DFT results

Calculations on TiRh2 (C2/m) with DFT (r2SCAN) yield a mean Rh–neighbor distance (12 nearest neighbors) of 2.724 Å.